crystal & case & functional & remark & O 1s binding energy shift in the initial-state approximation, relative to the O mean in the pristine film [eV] & defect-induced initial-state shift in the O 1s binding energy of the same atom [eV] \\
\hline
underdense amorphous InGaZnO$_4$ of density 4.75 g/cm³ & O atom (of a hydroxyl; neighbours Zn at 2.01 Å (which has 4 O), Ga at 2.15 Å (5 O), In at 2.30 Å (5 O); H at 0.993 Å; 0.99 Å from the defect) at interstitial H (charge +1; as a hydroxyl; nearest metals Zn at 2.5 Å, Ga at 2.6 Å, Zn at 2.6 Å, In at 2.6 Å and In at 2.8 Å) & r²SCAN & not checked against measurements; a learned potential made the glass; without the cell's charged background, about 0.2 eV higher per unit of positive charge; with the core hole its sign may differ & 1.58 & 1.69 \\